Calculated properties

A surface Ru atom (bonded to H and 9 Ru, and to C of the adsorbate; level with the adsorbate-free surface's top heavy atom; one of 3 alike) beside reacted RuCp2 (split into C10H9Ru (on Ru) and H (on Ru)) on bare Ru(0001) (coverage 0.99 per nm²) was studied in r2SCAN+rVV10 (remark: other products may be lower), where its bonded Ru–H distance equals 1.88 Å, its Ru-Ru bond length (min) equals 2.58 Å, its longest Ru-Ru bond distance equals 2.80 Å and its Ru–C bond length to the adsorbate equals 2.28 Å.